Al₃As₅Ga₅P₃ (P3m1, No. 156), substitutional In impurity at the Ga site (site 1 of 5), 1 out of 15 / GGA-PBEsol / substitution energy E_sub 0.27 eV
Ag₃In₂La (P6₃/mmc, No. 194), (101̄0)-oriented surface, 8.3 Å thick film / HSE06 (remark: doubtful) / electronic DOS in a window of about ±0.2 eV centered on the Fermi energy 0.419 states/eV per atom
BaTa2S6 (C2/m) / HSE06 / avg. NN distance (S) 2.334 angstrom
Hg₂O₃Zn (Cmc2₁, No. 36), (100)-oriented surface, 5.3 Å thick film / r²SCAN+D3(BJ) / EA 3.68 eV
Ag4CuS2 (R-3m) / r²SCAN / mean atomic volume 18.3 Å³/atom
AuCuLa₂ (Pmn2₁, No. 31), (100)-oriented surface, 9.3 Å thick film / GGA-PBEsol / electron work function 3.20 eV
Ba₃O₉Sn₂Ta (P4/mmm, No. 123) / HSE12s / electronic DOS in a window of about ±0.4 eV centered on the Fermi energy 0.067 states/eV per atom
Ga₂MgZn₆ (Immm, No. 71), neutral interstitial Ga, cell size N_atoms = 27 / r²SCAN / maximum host-atom displacement 1.344 angstrom
Ga₂InP₂Sb (Cm, No. 8), (010)-oriented surface, 6.2 Å thick film / vdW-DF / calculated Eg^dir 0.789 eV
sodium ozonide (NaO₃) (Imm2, No. 44), (010)-oriented surface, 8.1 Å thick film / GGA-PBEsol / electron work function 5.38 eV
Ti4Co7Ge6 (Im-3m), Nb substituting for Ti, 1 in 8 / AM05 (remark: doubtful: it includes the strain energy of another functional's geometry) / substitution energy E_sub 0.81 eV
C₈Ta₅VW₂ (Cm, No. 8), neutral C vacancy defect (next to 6 Ta), cell size N_atoms = 48 / r²SCAN+SOC / electronic DOS in a window of about ±0.4 eV centered on the Fermi energy 0.350 states/eV per atom
Co₄MoNb (R3̄m, No. 166) / GGA-PBEsol / unit cell dimension a 4.660 angstrom / cell length c 22.92 angstrom
Yb2Si2O7 (C2/m), N substituting for O (site 1 of 3), 14.3% N / LDA / electronic DOS in a window of about ±0.4 eV centered on the Fermi energy 0.467 states/eV per atom
Ge₄ScZr (Amm2, No. 38), (010)-oriented surface, 5.7 Å thick film / GGA-PBEsol / electronic DOS in a window of about ±0.2 eV centered on the Fermi energy 0.795 states/eV per atom
L12 Fe₃Ga (Pm3̄m, No. 221), substitutional Pt impurity at the Fe site, 4.17% Pt-doped / r²SCAN / electronic DOS in a window of about ±0.4 eV centered on the Fermi energy 0.455 states/eV per atom / spin polarization P close to the Fermi level -39.58 % / total magnetic moment per cell 56.66 μ_B / largest local spin magnetic moment μ_spin 2.676 μ_B
Ir₂LaZr₂ (I4/mmm, No. 139), (100)-oriented surface, 6.8 Å thick film / r²SCAN / surface energy σ 1.70 J m⁻²
NbTi2TeSe5 (Cm) / HSE06 / electronic DOS in a window of about ±0.4 eV centered on the Fermi energy 0.367 states/eV per atom
GaInLi₂Se₄ (I4̄, No. 82), neutral In vacancy defect, cell size N_atoms = 40 / GGA-PBEsol / total magnetic moment per cell 1 μ_B / largest local spin magnetic moment μ_spin 0.121 μ_B
Cu4O3 (I41/amd), Cl substituting for O (site 1 of 2), 1 in 12 / HSE06 (remark: doubtful: the average over energy may be far from the value at the Fermi level itself, and can even change the other way) / electronic DOS in a window of about ±0.4 eV centered on the Fermi energy 0.107 states/eV per atom / spin polarization P close to the Fermi level -100 %
YRu4P2 (P42/mnm), (001) surface, 9.4 Å film / LDA / electron work function 4.54 eV
Pd₂SSeTe₂, substitutional Cl impurity at the Se site in a sheet, 1 out of 4 / HISS (remark: doubtful) / electron work function 6.51 eV
Sr2RuCuO6 (R3) / optB88-vdW / electronic DOS in a window of about ±0.4 eV centered on the Fermi energy 0.553 states/eV per atom / spin polarization P close to the Fermi level 40.03 % / largest local spin magnetic moment μ_spin 0.958 μ_B
F₃OW, substitutional vanadium impurity at the W site in a sheet, 1 out of 4 / GGA-PBEsol / electron work function 6.04 eV